Computed values

Compound; Space group; Case; Theory; Predicted lowest 4f → 5d excitation energy of Eu²⁺ [eV]
Na3B7O12; I-43d, No. 220; -; r2SCAN+U ΔSCF, scaled to measurement; 2.82
BaCaSiS4; Pnma, No. 62; -; r2SCAN+U ΔSCF, scaled to measurement; 2.79
SrHI; P4/nmm, No. 129; -; r2SCAN+U ΔSCF, scaled to measurement; 2.64
RbSrBr3; Pnma; -; r2SCAN+U ΔSCF, scaled to measurement; 3.05
RbKSi2H6; R-3m, No. 166; -; r2SCAN+U ΔSCF, scaled to measurement; 2.63
NaLi3Se2; P-4m2; -; r2SCAN+U ΔSCF estimate, scaled to measurement; 2.42
olivine-type Ca2SiS4; -; -; r2SCAN+U ΔSCF, scaled to measurement; 2.27
KBF4; P21/m; -; r2SCAN+U ΔSCF, scaled to measurement; 3.91
CaSiN2; P212121; -; r2SCAN+U ΔSCF, scaled to measurement; 2.22
NaBa4B3N6; Im-3m, No. 229; -; r2SCAN+U ΔSCF, scaled to measurement; 2.34
Rb6Sr3P4S16; I-4c2; -; r2SCAN+U ΔSCF, scaled to measurement; 2.62
RbY2F7; Cmmm, No. 65; -; r2SCAN+U ΔSCF, scaled to measurement; 3.19
CaMgSiO4 olivine; -; site: Mg; r2SCAN+U ΔSCF, scaled to measurement; 2.05
SrSiF6; P4_2/mcm, No. 132; -; r2SCAN+U ΔSCF, scaled to measurement; 3.51
cubic perovskite RbMgF3; Pm-3m; -; r2SCAN+U ΔSCF, scaled to measurement; 3.84